LAK on r2SCAN geometries gives an In atom (neighbours O at 2.02, 2.05, 2.09, 2.19 and 2.28 Å; nearest metal Ga at 2.93 Å; 3.17 Å from the defect) at interstitial H (charge +1; as a hydroxyl; nearest metals Zn at 2.4 Å, In at 2.5 Å, Zn at 2.8 Å, Zn at 2.9 Å and Ga at 3.2 Å) in low-density amorphous InGaZnO₄ (4.75 g/cm³) (remark: such values missed their lab check, which had only other elements; a learned potential made the glass; includes a lasting rearrangement of the glass) a ¹¹⁵In C_Q of -173 MHz and an asymmetry parameter η of the electric field gradient tensor of 0.89.
HSE06 on r2SCAN geometries gives an In atom (bonded to 5 O; 3.91 Å from the defect) at interstitial H (charge -1; as H on metal; nearest metals Zn at 1.6 Å, Zn at 1.9 Å, Zn at 2.6 Å, Ga at 2.8 Å and Zn at 3.2 Å) in amorphous In-Ga-Zn-O (In:Ga:Zn = 1:1:2) (remark: such values missed their lab check, which had only other elements; a learned potential made the glass; usually not the lowest form at this charge) a ¹¹⁵In C_Q of -124 MHz.